DFT results

[r2SCAN meta-GGA] Ag₂SrSiSe₂S₂ in C2: volume per atom = 23.6 Å^3/atom
[r2SCAN meta-GGA] Sc₁₂MgFe₆ intermetallic in Im-3: average QTAIM charge of Sc = 1.11 e, average QTAIM charge of Mg = -1.80 e, average QTAIM charge of Fe = -1.92 e
[r2SCAN meta-GGA] Ta₃Nb₂Au₂ intermetallic in P-1: DOS at EF with SOC = 0.76 per eV per atom
[r2SCAN meta-GGA] TiV intermetallic in P2₁/m: minimum titanium–vanadium bond distance d_min = 2.65 Å, first-neighbor distance r(Ti–Ti) = 2.68 Å, first-neighbor distance r(V–V) = 2.69 Å